Computed values

With DD-RSH-CAM with spin-orbit coupling, we obtain for InSiS3 [R-3] a computed band gap of 2.57 eV.
Calculations on Ga₅CuSe₈ [P-42m] with Boltzmann equation in r²SCAN yield a coherence fraction κC/(κP + κC) at room temperature from r2SCAN BTE calculations of 1.93 %, a r2SCAN Boltzmann-transport lattice thermal conductivity anisotropy (highest/lowest direction) at room temperature of 1.54, a lowest directional κL at room temperature (r2SCAN, phonon BTE) of 4.75 W/m-K, a mean relative phonon linewidth at room temperature (BTE, r2SCAN) of 0.96 % and a r2SCAN direction-averaged lattice thermal conductivity κL at room temperature of 6.46 W/m-K.
With derived from displacements and Berry phases for the dielectric response (r²SCAN+U), we obtain for V3MoO6 [R3] an average frequency ω_avg of the polar lattice vibrations of 366 cm^-1.
Calculations on Zr₃Ba₂S₈ [C2/m] with r2SCAN yield a density ρ of 3.70 g/cm³, an E_hull (compound itself excluded from the hull) of 32 meV per atom and a cohesive energy of 5.47 eV per atom.
With r²SCAN+rVV10, quasi-harmonic to first order, we obtain for In₄CdSb₄S [R3m] a mean αL (r²SCAN, 300–1000 K) of 6.0 10⁻⁶/K, a constant-volume thermal pressure coefficient at room temperature from the r2SCAN functional of 0.79 MPa/K, a r2SCAN-calculated mean Grüneisen constant at room temperature of 0.65, an average linear CTE at room temperature (r2SCAN) of 5.7 10⁻⁶/K, a r2SCAN a-axis CTE at room temperature of 6.2 10⁻⁶/K and a linear thermal expansion coefficient along the b axis at room temperature (r2SCAN) of 6.2 10⁻⁶/K.
With DD-r²SCANH with spin-orbit coupling, we obtain for Al2Ge2O7 [C2/c] a bandgap difference (lowest direct − fundamental, DD-r2SCANH) of 0.00 eV.
Calculations on MgCd2ZnTe4 [I-4] with r²SCAN+rVV10 yield an incompressibility of 44 GPa.
With the study of a defect in HSE06 (with r²SCAN's lattice and size correction), we obtain for Na on Pb's site in PbLa2S4 [I-42d] a depth of the defect donor level from the conduction band edge (HSE06 hybrid functional) of 2.00 eV, an acceptor transition level of the defect above the valence band maximum (HSE06) of 0.80 eV and a deepest defect energy level above the VBM or below the CBM, whichever is closer (DFT-HSE06) of 0.80 eV.
Calculations on Ga₂CuAsTe₂ [I-4m2] with r²SCAN+rVV10 yield an average sound velocity vm of 2.62 km s⁻¹, a maximum speed of sound in any direction of 4.54 km s⁻¹, a minimum sound velocity over all directions of 1.94 km s⁻¹, a Zac (polycrystalline) of 24.9 MRayl and a minimum lattice thermal conductivity at room temperature (Cahill model) of 0.55 W/m-K.
With r²SCAN+U, we obtain for NbCrSr₂O₆ [P6₃/mmc] a ΔEf of -3.10 eV per atom.
With Boltzmann equation in r²SCAN+rVV10, we obtain for Ga₄MnZnSe₈ [P-4] a coherence fraction κC/(κP + κC) at room temperature from r2SCAN BTE calculations of 1.00 % and a mean relative phonon linewidth at room temperature (BTE, r2SCAN) of 0.80 %.
Calculations on a (01-12)-oriented Hf₄CN surface [P-3m1] with r2SCAN yield a γ_surf of 1.81 J/m2.
Calculations on SnRb₂As₂ [Ibam] with r2SCAN yield a shear modulus of 8 GPa and a Young's modulus (Y) of 21 GPa.
With r²SCAN+U, we obtain for VMnLiO₄ [Cmcm] (remark: without LO-TO splitting) a highest-frequency Γ mode without LO–TO splitting of 873 cm^-1.
With r2SCAN, we obtain for GaTi₄C₂ [P6₃/mmc] a shear modulus of 92 GPa and a Young's modulus (Y) of 229 GPa.
With r2SCAN, we obtain for a (211)-oriented Ga₆La₄O₁₅ surface [Ima2] (remark: perhaps lowered by a distortion) a γ_surf of 1.29 J/m2.